Computed values

Task: estimate the r2SCAN-D4 on a saddle from the learned potential OrbMol-v2 result for the vapor-phase conversion of IrCl3 into IrH2Cl3 via H2 oxidative addition (remark: not checked against measurements; DFT didn't confirm this saddle; strong spin-orbit coupling is left out).
Answer: transition-state electronic energy relative to the separated reactants (singlet path, step 1 of 2) 31.0 kJ/mol

Task: estimate the DLPNO-CCSD(T)/CBS//B3LYP-D4 plus ωB97M-V/SMD solvation result for the aqueous oxidation of the Si-Si bond of SiH3-SiH3 (a cluster model of silicon) by H2O2 with HF (3 further explicit waters, etchant at 1 mol/L, its parts already together, one-step oxidation) (remark: this method missed its lab check).
Answer: Gibbs energy barrier at 25 °C (largest rise from the reactants or any minimum reached first) 133.7 kJ/mol and log10 of the Eyring rate per bond in s⁻¹ (25 °C, 1 mol/L of preassociated etchant) -10.6

Task: estimate the LAK on r2SCAN geometries result for the F-43m GaAs host with sulfur incorporated at 1.56% of the arsenic lattice positions (3.4×10²⁰ cm⁻³) (periodic array of neutral dopants, at the undoped r2SCAN lattice, no spin-orbit coupling) (remark: the same calculation in HSE06 missed its lab check).
Answer: calculated change in the band gap on doping (between the host-like band edges) -0.100 eV

Task: estimate the PBEsol ΔSCF on r2SCAN+rVV10 geometries result for a surface O atom (bonded to Si, and to Al of the adsorbate; 0.3 Å below the adsorbate-free surface's top heavy atom) beside the adsorbed product of the step O-SiMe3* + AlMe3 → O-AlMe2* + SiMe4 (earlier: SiMe3(NMe2) binds at O-H and loses NMe2 as HNMe2) on α-cristobalite SiO2(101) with 4.9 single silanols per nm² (coverage 0.61 per nm²) (remark: its lab check passed, but had no case like this; the product may have lower forms).
Answer: core-level O 1s binding energy (from the vacuum level of the adsorbate-free surface, calibrated to one measured line) 536.65 eV and core-level O 1s binding-energy shift (relative to the substrate's own line) -1.29 eV